Ge4 Se1 Sn2 Te5 (space group P3m1, #156) | PET-MAD-S 1.6 (machine-learned potential) | energy of formation -0.13 eV per atom
Au1 O4 P1 (space group C2/c, #15) | DFT-r2SCAN | volume 14.2 Å³ per atom
Al1 B1 In1 Sb3 (space group Cm, #8) | PET-OMAD-S (machine-learned potential) | bulk modulus 58 GPa
TaAlSn (space group Imma) | DFT-r2SCAN | density of states within about 0.4 eV of the Fermi level 0.412 states/eV per atom | highest zone-centre vibration of the computed cell 317.2 cm⁻¹
Cs1 Rb1 Se1 Te1 (space group P3m1, #156) | DFT-HSE06 | calculated smallest direct gap 1.936 eV
Ag3 Cd2 (space group Immm, #71) | PET-OMat-S (machine-learned potential) | lowest optical phonon at the zone centre (negative if imaginary) 46.41 cm⁻¹
Hf2ZrCN2 (space group P3m1), +3% uniaxial strain along [11-20] | DFT-PBEsol (remark: without LO-TO splitting) | top optical phonon 611 cm⁻¹
Ag1 Mo1 Ni2 (space group Pmm2, #25) | DFT-r2SCAN | energy of formation 0.31 eV per atom
InAl2P2Sb (space group P3m1), +2.4% biaxial strain in the (0001) plane | vdW-DF2 | volume 28.0 Å³ per atom
TaHfMo4 (space group P-3m1), on the lattice of TaNbMo4 | AM05 | density of states within about 0.2 eV of the Fermi level 0.710 states/eV per atom
Ga1 Sb1 Sn1 (space group P-3m1, #164), +1.5% strain applied along the [1-100] axis | DFT (LDA) | density of states within about 0.2 eV of the Fermi level 0.028 states/eV per atom | energy relative to the unstrained cell 1.507 meV/atom | uniaxial stress, positive in tension 1.072 GPa
Ga1 P1 S1 Se3 (space group P1, #1) | DFT-PBEsol (remark: without LO-TO splitting) | top optical phonon 501 cm⁻¹
W4Nb3Mo (space group Cm), -0.75% biaxial strain in the (001) plane | PET-MAD-S 1.6 (machine-learned potential) | energy relative to the unstrained cell 1.694 meV/atom | mean in-plane stress, positive in tension -2.228 GPa
tetragonal scheelite BiVO4 (space group I41/a) | r²SCAN+D3(BJ) | energy of formation -2.13 eV per atom
Ag2 Co1 Sn1 (space group P63/mmc, #194) | MACE-MPA-0 (machine-learned potential) | elastic constant C44 24.77 GPa | Poisson's ratio (Hill average) 0.358 | longitudinal speed of sound in a polycrystal 3.658 km/s | transverse speed of sound in a polycrystal 1.722 km/s | elastic Debye temperature 221.4 K
Au1 In2 Ti1 (space group P4/mmm, #123), -1.2% strain applied along the [001] axis | DFT-r2SCAN | lattice constant a 4.343 Å | lattice constant c 4.044 Å | density 10.33 g/cm³ | mean distance to the nearest neighbour 2.967 Å | shortest distance from Ti to its first shell of neighbours 2.967 Å | longest distance from Ti to its first shell of neighbours 3.071 Å
La2SeSPo (space group Cm) | DFT-PBEsol | density 6.367 g/cm³ | mean distance to the nearest neighbour 2.984 Å | mean distance from S to its 4 nearest neighbours 2.879 Å | mean distance from Se to its 4 nearest neighbours 2.880 Å
K2Li2ThO4 (space group C2/m) | DFT-HSE06 | volume 16.1 Å³ per atom
Al2 Co1 Cu1 (space group Cmme, #67) | PET-OMat-S (machine-learned potential) | volume 12.5 Å³ per atom
Ni6 Sn1 Ta1 (space group P4/mmm, #123) | MACE-MPA-0 (machine-learned potential) | lowest optical phonon at the zone centre (negative if imaginary) 107.6 cm⁻¹
ZrSc3In2Al2 (space group I4mm) | DFT-HSE06 | longitudinal speed of sound in a polycrystal 5.526 km/s | transverse speed of sound in a polycrystal 3.279 km/s | elastic Debye temperature 393.5 K
C1 O6 Sr2 W1 (space group P-1, #2) | DFT-r2SCAN | calculated smallest direct gap 1.854 eV
Lu2 O2 Sb1 (space group I4/mmm, #139) | DFT-r2SCAN | volume 18.4 Å³ per atom
P4 Sb1 Y5 (space group Immm, #71) | r²SCAN+SOC | volume 24.3 Å³ per atom
Al2 Ga1 P2 Sb1 (space group I-4m2, #119) | vdW-DF3-opt2 | hole mass (harmonic mean over directions) 0.224 m_e
Ca1 O2 (space group C2/c, #15), -4.5% biaxial strain in (001), no Poisson relaxation | DFT-r2SCAN | mean distance to the nearest neighbour 1.766 Å | shortest distance from Ca to its first shell of neighbours 2.330 Å | longest distance from Ca to its first shell of neighbours 2.356 Å
Ag2 Y1 Zr1 (space group Amm2, #38) | r²SCAN+SOC (remark: doubtful: it includes the strain energy of another functional's geometry) | energy of formation -0.08 eV per atom
Ge5 Si1 Sn2 (space group P3m1, #156), under uniaxial strain of +3% in the [0001] direction, other dimensions fixed | DFT-r2SCAN (remark: without LO-TO splitting) | top optical phonon 355 cm⁻¹
Bi3 Cd3 Ga3 S2 Se1 (space group Cm, #8) | DFT-HSE06 | energy of formation -0.39 eV per atom
Ni5 Ti1 (space group Cmmm, #65), -3% strain applied along the [001] axis | DFT-PBEsol | lowest optical phonon at the zone centre (negative if imaginary) 170.6 cm⁻¹
Hf2N (space group R-3m) | DFT-r2SCAN | density 13.25 g/cm³ | mean distance to the nearest neighbour 2.237 Å | lattice constant a 3.219 Å | lattice constant c 15.54 Å | shortest distance from Hf to another atom 2.237 Å
Mo3 Ta1 Ti2 (space group P4mm, #99) | DFT-HSE06 | energy of formation -0.08 eV per atom